{"compound": "gaseous Y(EtCp)", "system": "name: (ethylcyclopentadienyl)yttrium", "method": "binary-encounter-Bethe (BEB) theory on G0W0 levels//ωB97X-D3(BJ)", "remark": "not checked against measurements; a ground state's spin is unsure", "k_ion (Maxwellian electrons, kBT = 2 eV) [m³/s]": 5.9e-15, "k_ion (Maxwellian electrons, kBT = 3 eV) [m³/s]": 2.1e-14, "k_ion (Maxwellian electrons, kBT = 5 eV) [m³/s]": 7.2e-14, "k_ion (Maxwellian electrons, kBT = 10 eV) [m³/s]": 2.4e-13}
{"compound": "gaseous BCl(NMe3)", "system": "name: chloro(trimethylamine)boron", "method": "binary-encounter-Bethe (BEB) theory on G0W0 levels//ωB97X-D3(BJ)", "remark": "not checked against measurements", "k_ion (Maxwellian electrons, kBT = 2 eV) [m³/s]": 1.3e-15, "k_ion (Maxwellian electrons, kBT = 3 eV) [m³/s]": 6.4e-15, "k_ion (Maxwellian electrons, kBT = 5 eV) [m³/s]": 3e-14, "k_ion (Maxwellian electrons, kBT = 10 eV) [m³/s]": 1.3e-13}
{"compound": "gaseous CHCl=CHCl", "system": "name: (Z)-1,2-dichloroethylene", "method": "binary-encounter-Bethe (BEB) theory on G0W0 levels//ωB97X-D3(BJ)", "remark": "not checked against measurements", "k_ion (Maxwellian electrons, kBT = 2 eV) [m³/s]": 2.5e-16, "k_ion (Maxwellian electrons, kBT = 3 eV) [m³/s]": 2.2e-15, "k_ion (Maxwellian electrons, kBT = 5 eV) [m³/s]": 1.5e-14, "k_ion (Maxwellian electrons, kBT = 10 eV) [m³/s]": 7.9e-14}
{"compound": "gaseous LaHEt2", "system": "name: diethylhydridolanthanum", "method": "binary-encounter-Bethe (BEB) theory on G0W0 levels//ωB97X-D3(BJ)", "remark": "not checked against measurements", "k_ion (Maxwellian electrons, kBT = 2 eV) [m³/s]": 1.6e-15, "k_ion (Maxwellian electrons, kBT = 3 eV) [m³/s]": 8.9e-15, "k_ion (Maxwellian electrons, kBT = 5 eV) [m³/s]": 4.2e-14, "k_ion (Maxwellian electrons, kBT = 10 eV) [m³/s]": 1.7e-13}
{"compound": "gaseous GaF3(SMe2)", "system": "name: (dimethyl sulfide)trifluorogallium", "method": "binary-encounter-Bethe (BEB) theory on G0W0 levels//ωB97X-D3(BJ)", "remark": "not checked against measurements", "k_ion (Maxwellian electrons, kBT = 2 eV) [m³/s]": 1.1e-16, "k_ion (Maxwellian electrons, kBT = 3 eV) [m³/s]": 1.3e-15, "k_ion (Maxwellian electrons, kBT = 5 eV) [m³/s]": 1.2e-14, "k_ion (Maxwellian electrons, kBT = 10 eV) [m³/s]": 8e-14}
{"compound": "gaseous Ru(OH)3", "system": "name: trihydroxoruthenium", "method": "binary-encounter-Bethe (BEB) theory on Hartree-Fock orbitals with an ωB97M-V threshold", "remark": "not checked against measurements", "k_ion (Maxwellian electrons, kBT = 2 eV) [m³/s]": 2e-16, "k_ion (Maxwellian electrons, kBT = 3 eV) [m³/s]": 1.6e-15, "k_ion (Maxwellian electrons, kBT = 5 eV) [m³/s]": 1.1e-14}
{"compound": "gaseous AlH(OSiMe3)", "system": "name: hydrido(trimethylsiloxo)aluminium", "method": "binary-encounter-Bethe (BEB) theory on G0W0 levels//ωB97X-D3(BJ)", "remark": "not checked against measurements", "k_ion (Maxwellian electrons, kBT = 2 eV) [m³/s]": 6.3e-16, "k_ion (Maxwellian electrons, kBT = 3 eV) [m³/s]": 4.4e-15, "k_ion (Maxwellian electrons, kBT = 5 eV) [m³/s]": 2.7e-14, "k_ion (Maxwellian electrons, kBT = 10 eV) [m³/s]": 1.3e-13}
{"compound": "gaseous IrF", "system": "name: iridium monofluoride", "method": "binary-encounter-Bethe (BEB) theory on G0W0 levels//ωB97X-D3(BJ)", "remark": "not checked against measurements", "k_ion (Maxwellian electrons, kBT = 2 eV) [m³/s]": 3.9e-16, "k_ion (Maxwellian electrons, kBT = 3 eV) [m³/s]": 2.7e-15, "k_ion (Maxwellian electrons, kBT = 5 eV) [m³/s]": 1.5e-14, "k_ion (Maxwellian electrons, kBT = 10 eV) [m³/s]": 6.5e-14}
{"compound": "gaseous AuF2", "system": "name: gold difluoride", "method": "binary-encounter-Bethe (BEB) theory on G0W0 levels//ωB97X-D3(BJ)", "remark": "not checked against measurements", "k_ion (Maxwellian electrons, kBT = 2 eV) [m³/s]": 5.7e-17, "k_ion (Maxwellian electrons, kBT = 3 eV) [m³/s]": 7.2e-16, "k_ion (Maxwellian electrons, kBT = 5 eV) [m³/s]": 6.5e-15, "k_ion (Maxwellian electrons, kBT = 10 eV) [m³/s]": 4.2e-14}
{"compound": "gaseous Se(CF3)Cl", "system": "name: chloro(trifluoromethyl)selenium", "method": "binary-encounter-Bethe (BEB) theory on G0W0 levels//ωB97X-D3(BJ)", "remark": "not checked against measurements", "k_ion (Maxwellian electrons, kBT = 2 eV) [m³/s]": 2.1e-16, "k_ion (Maxwellian electrons, kBT = 3 eV) [m³/s]": 1.8e-15, "k_ion (Maxwellian electrons, kBT = 5 eV) [m³/s]": 1.3e-14, "k_ion (Maxwellian electrons, kBT = 10 eV) [m³/s]": 7.1e-14}
{"compound": "gaseous WBr5", "system": "name: tungsten pentabromide", "method": "binary-encounter-Bethe (BEB) theory on G0W0 levels//ωB97X-D3(BJ)", "remark": "not checked against measurements", "k_ion (Maxwellian electrons, kBT = 2 eV) [m³/s]": 1e-15, "k_ion (Maxwellian electrons, kBT = 3 eV) [m³/s]": 8e-15, "k_ion (Maxwellian electrons, kBT = 5 eV) [m³/s]": 4.8e-14, "k_ion (Maxwellian electrons, kBT = 10 eV) [m³/s]": 2.2e-13}
{"compound": "gaseous Se(OEt)2", "system": "name: diethoxoselenium", "method": "binary-encounter-Bethe (BEB) theory on G0W0 levels//ωB97X-D3(BJ)", "remark": "not checked against measurements", "k_ion (Maxwellian electrons, kBT = 2 eV) [m³/s]": 5.4e-16, "k_ion (Maxwellian electrons, kBT = 3 eV) [m³/s]": 4e-15, "k_ion (Maxwellian electrons, kBT = 5 eV) [m³/s]": 2.5e-14, "k_ion (Maxwellian electrons, kBT = 10 eV) [m³/s]": 1.3e-13}